- TiN(111) with a complete NH monolayer at the would-be N positions, I atom (bonded to Hf; accepting an H bond from N; one of 4 alike) of intact adsorbed HfI4, adsorbed at a surface density of 1.08 × 10¹⁴ per cm²: r²SCAN+rVV10 (remark: an idealized termination) bond length d(I-Hf) 2.93 Å, H···acceptor distance of the hydrogen bond accepted from N 2.32 Å, perpendicular height above the outermost heavy atom of the adsorbate-free substrate 3.1 Å